Simulation summary

1. PbTiO3 (R-3): r2SCAN+rVV10 (remark: without LO-TO splitting) ω_max(Γ) 696 cm-1 [expt.: PbTiO3 (tetragonal, P4mm): highest zone-centre phonon = 794 cm⁻¹ (single crystal, A1(LO3) mode, Raman)]